Calculated properties

compound; method; CBO (PtS2 − HfS2) [eV]
PtS2/HfS2 bilayer; r2SCAN+rVV10 with HSE06 band edges; 0.580